PtPdTi2Si4 in Pm was studied in GGA-PBEsol, where its mean distance from the Pt site to its 9 nearest neighbours equals 2.586 Å.